compound  case  functional  remark  shortest H–B bond length between adsorbate and surface [angstrom]
H atom adsorbed on Ru(10-15) at a B precoverage of 23.6 nm⁻²  cell cross-section 1.35 nm^2  rev-vdW-DF2  the search may have missed a lower arrangement of the layer  1.20